Simulation summary

r2SCAN+rVV10 predicts that La4BiTe2S (space group P2/m, no. 10) has a reflectance dip wavelength of 740 nm and a dip reflectivity R_dip of 18 %.
r2SCAN+U gives Sr2ErCu2GaO7 (space group Ima2) a formation energy of -2.4 eV per atom.
r2SCAN+rVV10 predicts that C30H24CoN4O8 (space group P-1, no. 2) has a shear elastic modulus of 8.7 GPa, a Young's modulus E of 22.8 GPa, a Poisson's ratio of 0.31, a ρ of 1.65 g/cm3, a bulk modulus −V(∂P/∂V) of 14.0 GPa and a universal anisotropy index A^U of 9.6.
r2SCAN gives Hf2NbPt (space group P4/mmm, no. 123) an atomic volume of 19 Å³/atom.
r2SCAN+rVV10 gives KNaPo5 (space group Cm, no. 8) an occupation n_3p per K atom of 6.0, an EF-referenced center of mass of the occupied K 3p partial DOS of -14.54 eV, an occupation n_6p per Po atom of 4.3 and an EF-referenced center of mass of the occupied Po 6p partial DOS of -2.45 eV.
r2SCAN+U gives Cs2CoP4O12 (space group P21/c) an energy above the convex hull of 0.0 meV per atom and a ρ of 3.41 g/cm3.
r2SCAN predicts that recoil-free γ-ray resonance absorption by iridium-193 in VRu2Ir (space group P1, no. 1) has an average Mössbauer isomer shift (IS) referenced to iridium metal of 1.25 mm/s.
r2SCAN predicts that LaCo4P12 (space group Im-3) has a Drude plasma energy ħΩ_p of 2.43 eV, an rms electron group velocity at EF of 2.59 ×10⁵ m/s and a figure of merit ρ0λ of 23.0 ×10⁻¹⁶ Ω m².
r2SCAN predicts that Ca2Pt4Zn3 (space group Cmce, no. 64) (remark: metallic, and in good metals electrons carry most of the heat) has a B/G ratio of 2.96, a vl of 3.98 km s⁻¹, a transverse speed of sound of 1.92 km s⁻¹, a mean sound speed of 2.16 km s⁻¹, a θ_Debye of 247 K and an amorphous limit of the lattice thermal conductivity of 0.64 W/(m·K).
r2SCAN predicts that MgPtZn2 (space group Fm-3m, no. 225) has an interband imaginary permittivity ε″ at 0.5 eV of 33, an interband imaginary permittivity ε″ at 0.75 eV of 30, an interband imaginary permittivity ε″ at 1 eV of 14, an interband imaginary permittivity ε″ at 1.25 eV of 6.4, an interband imaginary permittivity ε″ at 1.5 eV of 3.8 and an interband imaginary permittivity ε″ at 2 eV of 1.9.
r2SCAN gives HfPdPt6 (space group P4/mmm, no. 123) a volume-specific absorption cross-section σ_abs/V of a small sphere in H₂O (400–700 nm) of 11 μm²/μm³ and a volume-specific absorption cross-section σ_abs/V of a small sphere in H₂O (700–1350 nm) of 4.6 μm²/μm³.
r2SCAN predicts that Y2PtZn16 (space group R3m, no. 160) has an elastic constant C11 of 176 GPa, an elastic constant C12 of 68.8 GPa, an elastic constant C13 of 57.8 GPa, an elastic constant C33 of 182 GPa, an elastic constant C44 of 45.4 GPa and an elastic constant C14 of -3.7 GPa.